Computed values

formula; system; functional; remark; integrated IR absorption intensity per cell, polarised along the surface normal [km/mol]
clean Rh(111) surface; band of the antisymmetric C-H stretch of CH3 bonded to two Rh (one mode per cell) at the reacting site after the step AlMe3 → AlMe2* + Me*, A_cell = 1.0 nm²; GGA-PBEsol; "not checked against measurements; the product may have lower forms"; 0.1
clean Si(111)-2×2 with adatoms; band of the scissor of PH2 bonded to Si (one mode per cell) at the reacting site after the step PH3(g) → PH2* + H* (at an adatom and the nearest rest atom (bare Si and bare Si)), 1.5 nm² cell; rev-vdW-DF2; "not checked against measurements; the product may have lower forms"; 1.3
α-cristobalite SiO₂(101) surface with 4.9 single silanol groups per nm²; band of the Si-O stretch of OH bonded to La and Si (one mode per cell) at the reacting site after the step La-O-H* + Hf(NMe2)4 → La-O-Hf(NMe2)3* + HNMe2 (earlier: LaCp3 binds at O-H and loses Cp as CpH, then H2O replaces the grafted group's Cp with OH, releasing CpH (twice)), A_cell = 1.6 nm²; r2SCAN+rVV10; "not checked against measurements; other bonds also changed, which the equation doesn't show; the product may have lower forms"; 17
O/Ru(0001) at θ = 1/4 ML, hcp hollow sites, (2×2); band of the symmetric C-H stretch of CH3 bonded to Pt (2 modes per cell) at the reacting site after the step Pt(MeCp)Me3 → Pt(MeCp)Me2* + Me*, A_cell = 1.0 nm²; rev-vdW-DF2; "not checked against measurements; the product may have lower forms"; 9.8